D022 titanium trialuminide (space group I4/mmm, no. 139), substitutional As on the Al site (As_Al) (site 1 of 2), 1 in every 27 substituted / DFT-PBEsol / density of states within about 0.4 eV of the Fermi level: 0.385 states/eV per atom
TaW5Mo2 intermetallic (space group Pbam, no. 55), neutral W on the Mo site (W_Mo), 32-atom simulation cell / DFT-HSE06 / density of states within about 0.4 eV of the Fermi level: 0.330 states/eV per atom